## GaN(0001)A (P6₃mc)/HfO₂(111) (Fm3̄m), lattice match 2
r²SCAN+rVV10 results
interfacial work of separation: 2.56 J/m^2
shortest nearest-neighbour distance across the interface: 1.78 Å
interface dipole Δ: 1.10 eV

## Ca₂Ta₂O₇(110) (Fd3̄m)/Ba₃MgNb₂O₉(112̄0) (P3̄m1)
r²SCAN+rVV10 results
interfacial work of separation: 1.33 J/m^2
shortest nearest-neighbour distance across the interface: 1.88 Å
interface dipole Δ: 0.229 eV

## Im-3m Mo(110) on I-42d AgAlTe2(110)
r²SCAN+rVV10 results
remark: this method failed a lab check: work of separation
interfacial work of separation: 1.91 J/m^2

## Pt(111) (Fm3̄m)/AlAsO₄(0001) (P3₁21)
r²SCAN+rVV10 results
remark: this method failed a lab check: work of separation
interfacial work of separation: 0.844 J/m^2